{"formula": "Nb2Pd", "sg": "Fmmm", "case": "under biaxial strain of +1% in the (100) plane, other dimensions fixed", "xc": "DFT-r2SCAN", "mean NN distance [Å]": 2.800, "shortest Nb–neighbor distance in the first coordination shell [Å]": 2.800, "maximum first-shell bond length around niobium [Å]": 3.156}
{"formula": "C2ScTa", "sg": "R-3m", "xc": "PET-OMat-S (machine-learned potential)", "bulk elastic modulus [GPa]": 231}
{"formula": "Br5MoORb2", "sg": "I4mm", "case": "in the unit cell of Cs2MoOBr5", "xc": "DFT-PBEsol", "net magnetic moment μ [μB per atom]": 0.11}
{"formula": "Ti2MoSb", "sg": "P4/mmm", "xc": "optB88-vdW", "formation enthalpy [eV atom⁻¹]": -0.25}
{"formula": "wurtzite ZnO", "sg": "P63mc", "case": "-2.25% biaxial strain in the (10-10) plane, other dimensions held", "xc": "r2SCAN+D4", "E_strain [meV/atom]": 12.83, "⟨σ∥⟩ (tension positive) [GPa]": -8.134}
{"formula": "Br5Cs2MoO", "sg": "I4mm", "xc": "DFT-r2SCAN", "V/N [Å³ per atom]": 34.7}
{"formula": "TaPt2Ag", "sg": "P4/mmm", "xc": "DFT-PBEsol", "electronic density of states near the Fermi level (within about 0.2 eV) [states/eV per atom]": 0.609, "average electron speed at the Fermi level [10⁵ m/s]": 4.208, "orientationally averaged unscreened plasma frequency [eV]": 4.607, "basal-plane Drude plasma energy ħω_p [eV]": 4.672, "unscreened plasma frequency along c [eV]": 4.474, "ρ0λ averaged over transport directions [10⁻¹⁶ Ω m²]": 11.47}
{"formula": "Ir2Nb2Sr", "sg": "I4/mmm", "xc": "DFT-r2SCAN", "electronic density of states near the Fermi level (within about 0.2 eV) [states/eV per atom]": 0.486}
{"formula": "Si2V3", "sg": "P4/mbm", "xc": "DFT-HSE06", "electronic density of states near the Fermi level (within about 0.2 eV) [states/eV per atom]": 0.532}
{"formula": "MgRhZn", "sg": "Imma", "case": "in the unit cell of MgAgZn", "xc": "DFT-r2SCAN", "mean NN distance [Å]": 2.742, "⟨d⟩ from the Rh site to its 12 NNs [Å]": 2.866}
{"formula": "LaMgPd2", "sg": "R-3m", "xc": "DFT-r2SCAN", "remark": "doubtful", "unscreened plasma frequency along c [eV]": 3.063}
{"formula": "BMo2Si", "sg": "P63/mmc", "case": "in the unit cell of Mo2BGe", "xc": "DFT-PBEsol", "electronic density of states near the Fermi level (within about 0.2 eV) [states/eV per atom]": 0.526}
{"formula": "C3N6Y2", "sg": "C2/m", "case": "+1.2% equibiaxial strain in (001)", "xc": "DFT-r2SCAN", "V/N [Å³ per atom]": 13.0}
{"formula": "AuGeAs2", "sg": "C2/m", "case": "at 20 GPa", "xc": "AM05", "electronic density of states near the Fermi level (within about 0.2 eV) [states/eV per atom]": 0.381}
{"formula": "Au9NiPt2", "sg": "C2/m", "xc": "PET-OMat-S (machine-learned potential)", "min. optical phonon freq. at Γ (imag. as negative) [cm^-1]": 33.85}
{"formula": "CuGeSr2", "sg": "R3m", "xc": "SevenNet-0 (machine-learned potential)", "min. optical phonon freq. at Γ (imag. as negative) [cm^-1]": 66.20}